Simulation summary

(010) Mn₃As surface (Cmcm)
functional: RPBE
remark: relaxed again to a volume 10% smaller than its try's
O adsorption energy (RPBE): 1.01 eV
N adsorption energy (RPBE): 1.38 eV
ΔE_N* − ΔE_O* (RPBE): 0.365 eV

Na₂Ca₃Al₂F₁₄ (I2₁3)
functional: HSE06 hybrid DFT
calculated minimum vertical gap between the valence and conduction bands: 9.73 eV

Ga₄GeSb₂Te (I4̄2m)
functional: r2SCAN meta-GGA
total magnetic moment per atom: 0.00 μB per atom

K₂Te₃ (potassium tritelluride) (Pnma), (001)-oriented surface
functional: r²SCAN+rVV10
surface energy per unit area: 0.28 J/m^2